First-principles data

DFT (LDA) gives Y2InN3 (P-3m1) a B_0 of 185 GPa.

PET-OMat-S (machine-learned potential) predicts that Al3 Co2 Cu1 W2 (Pmmm, no. 47) (remark: doubtful: it relaxed to a cell whose proportions differ from the given one's by over 8%) has a B_0 of 176 GPa.